First-principles data

Compound  Symmetry  Case  Theory  Remark  Result
GaBSi4P2  I-4  -  M06-SX  doubtful  electron effective mass 0.30 m_0
ordered NbWS$_{0.5}$Te$_{3.5}$  P3m1  -  r2SCAN+rVV10  -  average DOS within approximately ±0.4 eV of the Fermi level 0.465 states/eV per atom
Na3Pb2Cl8  P-1  -  r2SCAN  -  E$_{form}$ -1.54 eV per atom
MoO$_{6}$Sc$_{2}$(0 0 1)  P4$_{2}$/mnm  4.6 Å thick film  HISS  -  E$_{vac}$ − E$_{CBM}$ 1.84 eV
Cu$_{2}$GePdSe$_{4}$  I$\bar{4}$2m  Sb dopant on a Se site, substitution level 1/16  HSE06  -  substitution energy 0.53 eV
AuNb$_{2}$  Fmmm  -  r2SCAN  -  length of lattice vector a 3.612 Å; unit-cell parameter b 4.289 Å; unit cell dimension c 13.63 Å; D$_{calc}$ 12.04 g/cm³; average nearest-neighbor distance 2.804 Å; mean separation ⟨d⟩ between niobium and its 12 closest neighbors 2.944 Å
Ga$_{9}$Mg$_{2}$Zn  P4/mmm  neutral H interstitial, 24-atom supercell  r2SCAN  -  maximum host-atom displacement 0.415 Å
Al$_{7}$As$_{5}$P$_{2}$  Imm2  neutral P antisite on the As site (site 1 of 3), 28-atom supercell  HSE06  -  avg. 1NN radial relaxation around the defect (+ outward, − inward) -0.061 Å; maximum host-atom displacement 0.067 Å